Computed values

At the DFT (r2SCAN) level, Rb2TiCl6 (R-3, No. 148) (on the lattice of Rb2ZrCl6) shows a lowest optical phonon at the zone centre (negative if imaginary) of 29.73 cm⁻¹, a mean electronic relative permittivity of 2.933, a long-wavelength refractive index (mean over directions) of 1.713 and a birefringence (extraordinary less ordinary index) of 0.000.
According to DFT (PBEsol), GaScIn2N4 (Cm) (+1% biaxial strain in the (100) plane) has a lowest optical phonon at the zone centre (negative if imaginary) of 84.65 cm⁻¹.
At the MS2 level, NbReSeTe3 (P3m1, No. 156) shows a density of states within about 0.2 eV of the Fermi level of 0.775 states/eV per atom.
At the MACE-MPA-0 (machine-learned potential) level, MoPtNi2 (Pmm2, No. 25) shows an energy of formation of -0.1 eV per atom.
According to DFT (PBEsol), Li2LuBiTe4 (P2/m, No. 10) has a volume of 28 Å³ per atom.
According to DFT (r2SCAN), Ti2Ru3RhAl2 (P4/mmm, No. 123) has a resistivity at 300 K of 9 μΩ cm.
According to DFT (r2SCAN), ZnSbO2I (P21/m, No. 11) (remark: doubtful: it relaxed to a cell whose proportions differ from the given one's by over 8%) has a lowest optical phonon at the zone centre (negative if imaginary) of 26.06 cm⁻¹.
According to N12, SrTiIrIn (F-43m, No. 216) (remark: doubtful: the cell is unstable against strain in DFT) has a shear modulus (Hill average) of 15.12 GPa, a Young's modulus (Hill average) of 43.26 GPa, an elastic constant C11 of 141.7 GPa, an elastic constant C12 of 85.90 GPa, an elastic constant C44 of 9.77 GPa and a Poisson's ratio (Hill average) of 0.431.
According to TASK, Ba2RhTaO6 (Fm-3m, No. 225) (remark: doubtful) has a hole mass (harmonic mean over directions) of 2.126 m_e.
According to hybrid DFT (HSE06), Ag2In2SeS3 (C2, No. 5) (+1.5% biaxial strain in the (001) plane, other dimensions held) has a calculated band gap of 1.3 eV.
At the DFT (PBEsol) level, MgMn3SeSTe2 (Pm, No. 6) (remark: not the ground state) shows a net moment of 1.9 μB per atom.
According to vdW-DF3-opt1, Nb3Rh (Fm-3m) has an energy of formation of -0.2 eV per atom.
According to B1WC, Cd2HgS2Te (Imm2, No. 44) (+1.5% biaxial strain in the (010) plane) has a calculated band gap of 0.9 eV.
At the BLYP level, PbGe (P3m1, No. 156) shows a density of states within about 0.2 eV of the Fermi level of 0.489 states/eV per atom.
At the PET-OMat-S+D3(BJ) (machine-learned potential) level, AsSeI (P3m1) shows an elastic constant C44 of 8.16 GPa and a Poisson's ratio (Hill average) of 0.265.
According to PET-OMat-S (machine-learned potential), MgPb2SnTe2S2 (P2/m, No. 10) has a shear modulus (Hill average) of 24.08 GPa, a Young's modulus (Hill average) of 61.60 GPa, a highest zone-centre vibration of the computed cell of 232.4 cm⁻¹, a Poisson's ratio (Hill average) of 0.279, a longitudinal speed of sound in a polycrystal of 3.525 km/s and a transverse speed of sound in a polycrystal of 1.951 km/s.
At the optB88-vdW level, In5GaAs2Sb4 (Cm) shows an energy of formation of -0.1 eV per atom.
At the hybrid DFT (HSE06) level, Ta2ZrC3 (P4/nmm) shows a density of states within about 0.4 eV of the Fermi level of 0.227 states/eV per atom.
At the DFT (r2SCAN) level, Ga4AlSb5 (Imm2, No. 44) shows a lattice constant a of 4.355 Å, a lattice constant b of 21.71 Å, a lattice constant c of 6.127 Å, a density of 5.243 g/cm³ and a mean distance to the nearest neighbour of 2.656 Å.
At the PET-OMAD-S (machine-learned potential) level, ScYAlN3 (P-3m1, No. 164) shows an elastic constant C44 of 113.2 GPa, a Poisson's ratio (Hill average) of 0.235, a longitudinal speed of sound in a polycrystal of 8.486 km/s, a transverse speed of sound in a polycrystal of 4.994 km/s and an elastic Debye temperature of 736.2 K.
According to DFT (PBEsol), Li6PO5Br (F-43m) has an energy of formation of -2.2 eV per atom.
According to DFT (PBEsol), Sr2ScNbO6 (C2/m, No. 12) has a calculated smallest direct gap of 3.065 eV.
According to PET-OMAD-S (machine-learned potential), AgBr3 (R-3m) (remark: without LO-TO splitting) has a top optical phonon of 176 cm⁻¹.
At the OFR2 level, MgCd2ZnSe4 (P3m1, No. 156) shows a mean electron mass of 0.11 electron masses.
At the WC level, Cu5Ga (Cmmm) (+2% biaxial strain in the (001) plane) shows a density of states within about 0.2 eV of the Fermi level of 0.333 states/eV per atom.
According to PBEsol+D3(BJ)-ATM+SOC, Al4P2AsSb (Pmm2, No. 25) has a volume of 22 Å³ per atom.
At the TM level, Hf5Cd (P4/mmm) (+2% uniaxial strain along [100]) shows a volume of 22 Å³ per atom.
At the DFT (PBEsol) level, ZrAgZn (P-6m2, No. 187) shows a lowest optical phonon at the zone centre (negative if imaginary) of 83.35 cm⁻¹.
At the DFT (PBEsol) level, Hf3Te2Se (R32, No. 155) (remark: without LO-TO splitting) shows a top optical phonon of 204 cm⁻¹.
According to DD-r2SCANH, InAl2Sb3 (I-4m2, No. 119) has a calculated band gap of 1.5 eV.
According to hybrid DFT (HSE06), IrZn2Ge (P63/mmc, No. 194) has a calculated band gap of 0.0 eV.
According to hybrid DFT (HSE06), B2AsSb (P-4m2) has a calculated smallest direct gap of 1.482 eV.